Simulation summary

| crystal | space group | functional | interband contribution to ε2 at 0.5 eV | interband contribution to ε2 at 0.75 eV | interband contribution to ε2 at 1 eV | interband contribution to ε2 at 1.25 eV | interband contribution to ε2 at 1.5 eV | interband contribution to ε2 at 2 eV |
|---|---|---|---|---|---|---|---|---|
| InTi2Zn2 | Cmmm | r2SCAN meta-GGA | 63 | 52 | 39 | 28 | 25 | 18 |